## wurtzite gallium nitride (space group P6_3mc), W_i, charge +2, spin 1, about Cs symmetry, nucleus: W with 4 N at 1.96 to 2.54 Å and 1 Ga at 2.38 Å, part of the defect and with the most spin
HSE results
remark: transition-metal guests' couplings missed their lab check; much of the isotropic part may be the PAW potential's error; the PAW potential made test molecules' isotropic parts too large; the orbital term is left out, and may be large; the isotropic part lacks core polarization; in a test radical the isotropic part was over 25% off the all-electron value
smallest-magnitude principal value of A(¹⁸³W): 116 MHz
¹⁸³W hyperfine tensor principal value of intermediate magnitude: 134 MHz
largest-magnitude ¹⁸³W HFC principal component: 167 MHz